DFT results

* SrMg2Se3 (P-3m1): r2SCAN+rVV10 net spin moment 0.00 μB/atom
* Cu2CdGeTe2S2 (C2): r2SCAN+rVV10 net spin moment 0.00 μB/atom
* Ca2Pd6B (Fm-3m): DFT-PBEsol net spin moment 0.00 μB/atom
* Ca12Ti11H2O33 (P1): r2SCAN+U net spin moment 0.00 μB/atom
* Co4Be3Ge (Im-3m): DFT (r2SCAN) net spin moment 0.00 μB/atom
* Sc2Ti2N3 (R-3m): DFT (LDA) net spin moment 0.00 μB/atom
* Mg3BeGa5 (P321): DFT (r2SCAN) net spin moment 0.00 μB/atom
* Sr2WO5 (Pnma): hybrid DFT (HSE06) net spin moment 0.00 μB/atom